Computed values

non-crystalline In–Ga–Zn oxide with [In]:[Ga]:[Zn] = 1:1:2, O atom (bonded to 1 In, 1 Ga and 1 Zn; 2.97 Å from the defect) at interstitial H (charge -1; as H on metal; nearest metals In at 1.8 Å, In at 1.9 Å, Zn at 2.2 Å, Zn at 2.9 Å and Zn at 3.2 Å)
functional: LAK on r2SCAN geometries
remark: such values missed their lab check; a learned potential made the glass; usually not the lowest form at this charge; includes a lasting rearrangement of the glass; the sign means little, as η is near 1
quadrupole coupling C_Q of ¹⁷O: 3.32 MHz

clean bixbyite Sc2O3(111), reaction Sc* + TiCl4(g) → [1 Ti in Sc's place, with 1 Cl adsorbed]* + ScCl3(g) at a top Sc atom (originally bonded to 5 O), 1.67 nm² cell
functional: r2SCAN+rVV10
remark: not checked against measurements
reaction energy of the conversion: -0.91 eV

freestanding HfO2 membrane with (-111) faces and 5 cation layers, derived from the monoclinic P21/c polymorph, with 1 H2O taken up on each face per 44 Å² cell
functional: one-shot HSE06 on r2SCAN+rVV10 orbitals and geometries
remark: this method missed its lab check; sensitive to the arrangement of H; the k-mesh can miss a band edge
ionisation energy (from the bulk band edge, mean of both faces): 7.19 eV

the reaction CH* → C* + H* on Si-terminated tetragonal WSi2(112)
functional: rev-vdW-DF2
remark: this method missed its lab check; the surface itself rearranges
activation barrier from the adsorbed reactant: 1.89 eV